Calculations on glaserite-type thallium molybdate (space group P-3m1, no. 164) with r²SCAN yield a formation energy of -1.7 eV/atom.
Calculations on rhombohedral MoWSe4 (space group R3m, no. 160) with HSE06+D3 yield a magnetic moment of 0.0 μB/atom.
Calculations on CdZnTe2 (space group I-42d) with HSE06 yield a theoretical least direct gap of 1.88 eV.
With r²SCAN, we obtain for orthorhombic TiCdCs2Se4 (space group Fddd, no. 70) a density of 4.20 g/cm³, an energy above competing phases of -18 meV/atom and a cohesive energy of 3.49 eV/atom.
With r²SCAN, we obtain for cubic ScLiRb2Cl6 (space group Fm-3m, no. 225) a highest zone-centre line's slope with pressure of 10.28 cm⁻¹ per GPa, a highest zone-centre line's Grüneisen parameter of 0.86, a highest Raman-active line's slope with pressure of 12.15 cm⁻¹ per GPa, a least Grüneisen parameter of a zone-centre line above 50 cm⁻¹ of 0.86, a bulk modulus under hydrostatic pressure of 26 GPa and a highest vibration at Γ, without the longitudinal shift of 311 cm⁻¹.
With r2SCAN+rVV10, we obtain for tetragonal ThLa4 (space group I4/m, no. 87) a magnetic moment of 0.0 μB/atom.
With HSE06, we obtain for orthorhombic ScCa2LiSe4 (space group Cmmm, no. 65) a theoretical band gap of 2.4 eV.
With r²SCAN, we obtain for tetragonal MnTlTe2 (space group I-4m2, no. 119) a formation energy of -0.3 eV/atom.
With a calculation of effective masses (r2SCAN on HSE06's structure, without spin-orbit coupling), we obtain for Lu2CuAuSe4 (space group P3m1) a hole mass in the lightest direction of 0.539 mₑ, a hole mass in the heaviest direction of 1.32 mₑ and a holes' distance to the next band at their edge of 0.00 eV.
With r2SCAN+rVV10 with independent particles and G0W0's gap, we obtain for cubic GaRhVLi (space group F-43m, no. 216) (gap: G0W0, wavelength: 589, thickness: 500) an electronic permittivity by independent particles of 32.16.
With r²SCAN, we obtain for cubic Ga12PdLu4 (space group Im-3m, no. 229) a formation energy of -0.6 eV/atom.
Calculations on Pb3WO6 (space group R3) with r²SCAN yield a volume of 16 Å³/atom.
With phonons at Γ and the response to a field (r2SCAN), we obtain for rhombohedral Ga2Zn3Se6 (space group R3, no. 146) a static permittivity, as AMSET was given it of 9.7 and a polar phonon's effective energy of 27 meV.
Calculations on fluoborite (Mg3BO3F3) with G0W0@r2SCAN yield a least direct gap by G0W0 from r2SCAN of 9.64 eV and an excess of the least direct gap over the band gap by G0W0 from r2SCAN of 0.00 eV.
Calculations on cubic PdBa4Te3 (space group Im-3m, no. 229) with r²SCAN yield an electronic permittivity of 11.26.
Calculations on monoclinic barium tellurite (space group P2_1/m, no. 11) with r²SCAN yield a formation energy of -2.1 eV/atom.
With r2SCAN+rVV10, we obtain for tetragonal Sn2SrBr2F4 (space group I4/mmm, no. 139) a formation energy of -2.5 eV/atom.
Calculations on tetragonal W3LaO9 (space group P4/mmm, no. 123) with r²SCAN yield a root-mean-square Fermi velocity of 5.57 10⁵ m/s.
Calculations on rhombohedral Mg2SbI (space group R-3m, no. 166) with r2SCAN+rVV10 yield a density-of-states mass of the electrons of 1.806 mₑ, an electron mass in the lightest direction of 0.37 mₑ, an electron mass in the heaviest direction of 1.226 mₑ, an electrons' distance to the next band at their edge of 0.39 eV, a density-of-states mass of the holes of 2.266 mₑ and a hole mass in the lightest direction of 0.569 mₑ.
With G0W0 with spin-orbit coupling, we obtain for CsGeSbCl6 (space group R3) a theoretical band gap of 3.6 eV.
With r2SCAN+rVV10, we obtain for tetragonal lithium trifluoroberyllate (space group P-42_1c, no. 114) a theoretical band gap of 8.6 eV.
With r2SCAN, of the electrons alone, at long wavelengths, we obtain for TaO(PO4) (space group Ama2) a refractive index of 1.957 and a birefringence of 0.099.
With r2SCAN+rVV10, we obtain for rhombohedral SrTl2Se2 (space group R-3m, no. 166) a density-of-states mass of the electrons of 1.54 mₑ, an electron mass in the lightest direction of 0.45 mₑ, an electron mass in the heaviest direction of 0.48 mₑ, an electrons' distance to the next band at their edge of 0.39 eV, a density-of-states mass of the holes of 0.36 mₑ and a hole mass in the lightest direction of 0.26 mₑ.
Calculations on monoclinic Li2SbAsTe4 (space group Cm, no. 8) with r2SCAN+rVV10 yield a density of 5.57 g/cm³, an energy above competing phases of 43 meV/atom and a cohesive energy of 2.83 eV/atom.